crystal & symmetry & theory & harmonic average of the effective mass of holes over crystal directions [m₀] \\
\hline
Ga5P3As2 & R3m & LDA & 0.106 \\